First-principles data

Within revTPSS, BaSrRu2O6 in Amm2 (+1.2% biaxial strain in the (001) plane) is found to have an electronic DOS in a window of about ±0.2 eV centered on the Fermi energy of 0.592 states/eV per atom.